orthorhombic AgYSrSe₃ (Cmcm, no. 63) by r²SCAN+SOC -> reciprocal of the direction-averaged inverse hole effective mass 0.451 m_e
Ti2S4Br3Cl (P1) by r²SCAN+D3(BJ) -> reciprocal of the direction-averaged inverse hole effective mass 1.688 m_e
monoclinic HgCu₂SiSSe₃ (Cm, no. 8) by mBJ -> reciprocal of the direction-averaged inverse hole effective mass 0.454 m_e
YSc2AlInN5 (Cm) by LDA -> reciprocal of the direction-averaged inverse hole effective mass 0.635 m_e
Fr2AgBiCl6 (Fm-3m) by r2SCAN -> reciprocal of the direction-averaged inverse hole effective mass 0.452 m_e
trigonal CoSr₂BaSi₂O₈ (P-3m1, no. 164) by PBEsol+U+SOC -> reciprocal of the direction-averaged inverse hole effective mass 3.008 m_e, maximum site-projected spin moment 2.764 μ_B, largest orbital moment magnitude on any atom 0.173 μ_B
monoclinic aluminum orthovanadate (C2/m, no. 12) by SOGGA11 (remark: doubtful) -> reciprocal of the direction-averaged inverse hole effective mass 4.644 m_e
trigonal Sn₃S₅Se (P31m, no. 157) by LDA -> reciprocal of the direction-averaged inverse hole effective mass 1.319 m_e
rhombohedral AlLuB₂O₆ (R-3, no. 148) by LDA (remark: doubtful) -> reciprocal of the direction-averaged inverse hole effective mass 2.187 m_e
orthorhombic Ga₄InAs₄Sb (Imm2, no. 44) by TASK -> reciprocal of the direction-averaged inverse hole effective mass 0.121 m_e
tetragonal AlInZnTe₄ (I-4, no. 82) by PBEsol -> reciprocal of the direction-averaged inverse hole effective mass 0.222 m_e, Hill-averaged shear modulus G_H 17.98 GPa, polycrystalline Young's modulus (Hill) 45.13 GPa, C11 46.18 GPa, C12 20.00 GPa
monoclinic Be₄Cd₂SOTe₄ (C2, no. 5) by AK13 (remark: doubtful) -> reciprocal of the direction-averaged inverse hole effective mass 0.495 m_e
rhombohedral HfHgO₃ (R-3c, no. 167) by rev-vdW-DF2 -> reciprocal of the direction-averaged inverse hole effective mass 3.342 m_e
trigonal Mg₂SrH₆ (P-31m, no. 162) by HISS (remark: doubtful) -> reciprocal of the direction-averaged inverse hole effective mass 0.897 m_e
rhombohedral TaLiSe₃ (R3c, no. 161) by EV93 -> reciprocal of the direction-averaged inverse hole effective mass 0.534 m_e
tetragonal PtSr₂Se (P4/mmm, no. 123) by WC+SOC -> reciprocal of the direction-averaged inverse hole effective mass 0.342 m_e
orthorhombic bismuth orthoniobate (Cmc2₁, no. 36) by EV93 -> reciprocal of the direction-averaged inverse hole effective mass 1.653 m_e
monoclinic NbAu₃Se₂STe (Cm, no. 8) by revTPSS -> reciprocal of the direction-averaged inverse hole effective mass 0.418 m_e
ZrAgGa (F-43m) by HSE06 (remark: doubtful: the gap is so narrow that the bands may be inverted) -> reciprocal of the direction-averaged inverse hole effective mass 0.130 m_e
trigonal Li₄Se₃S (P3m1, no. 156) by MS2 -> reciprocal of the direction-averaged inverse hole effective mass 0.774 m_e
Sr2As2O2Te3 (C2/m) by r2SCAN -> reciprocal of the direction-averaged inverse hole effective mass 0.230 m_e
orthorhombic AuRbSe (Cmcm, no. 63) by r2SCAN -> reciprocal of the direction-averaged inverse hole effective mass 0.835 m_e
monoclinic Sc₂Ag₂S₃Se (C2, no. 5) by r2SCAN (remark: doubtful) -> reciprocal of the direction-averaged inverse hole effective mass 1.416 m_e
LuNbO4 (Pban) by r2SCAN (remark: doubtful) -> reciprocal of the direction-averaged inverse hole effective mass 1.906 m_e